First-principles data

formula	space group	system	method	remark	result	measured
Ru₃Lu₂Si₅	Ibam	-	PET-OMat-S (machine-learned potential)	without LO-TO splitting	highest phonon wavenumber at q = 0 (without LO–TO splitting) 457 cm-1	-
Ga	Fm3̄m	-	PBE+D3	-	DOS within ~0.2 eV of E_F 0.410 states/eV per atom; energy relative to the Cmce phase 15.37 meV atom⁻¹	-
ReTiBa₂O₆	Fm3̄m	-	DFT-PBEsol	-	mean atomic volume 12.6 A^3/atom	-
NbLiO₃	C2/m	+1% equibiaxial strain in (001), other strain components zero	HSE06@PBE	-	calculated energy gap 5.60 eV	unstrained NbLiO3 (R3c): band gap = 4.0 eV (approximate value)